Calculated properties

- tetragonal lithium nickel oxide in P4/mmm, No. 123, +1.5% biaxial strain in the (110) plane: GGA-PBEsol electronic density of states near the Fermi level (within about 0.2 eV) 0.698 states/eV per atom, mean Fermi speed 3.514 10⁵ m/s, highest spin moment of any atom 0.000 μB, total energy per atom referenced to zero strain 3.834 meV atom⁻¹, mean in-plane stress σ∥ (positive = tensile) 5.562 GPa
- rhombohedral HAsTe₃ in R3̄, No. 148, at 0.5 GPa: DFT-LDA electronic density of states near the Fermi level (within about 0.2 eV) 0.458 states/eV per atom
- rhombohedral AlGaNSb in R3m, No. 160: r²SCAN (remark: doubtful) electronic density of states near the Fermi level (within about 0.2 eV) 0.238 states/eV per atom, mean Fermi speed 9.339 10⁵ m/s
- PtNi3Ge2Si2 in Pm, +0.75% biaxial strain in the (001) plane: GGA-PBEsol electronic density of states near the Fermi level (within about 0.2 eV) 0.303 states/eV per atom